Calculations on Zr incorporated on the Mg sublattice in chalcopyrite GeMgP<sub>2</sub> (1 out of 10) with PBEsol+SOC yield a total spin magnetic moment of the cell of 1.997 Bohr magnetons, a maximum local spin moment of 0.692 Bohr magnetons and a magnitude of the largest atomic orbital magnetic moment of 0.022 Bohr magnetons.